Calculated properties

We ran PBE0-D3(BJ) on gaseous Fe(guan)2 (guan: N,N'-diisopropyl-2-dimethylamidoguanidinato) and found that its Fe-L bond length (L bound through N) is 2.041 angstrom, its intrinsic atomic orbital partial charge on the central iron is 1.21 e and its QTAIM charge on the central Fe is 1.28 e.